Sr3Al2Si3O12 (No. 230) was studied in r2SCAN, where its mass that the first step takes up from ice equals 3.0 %.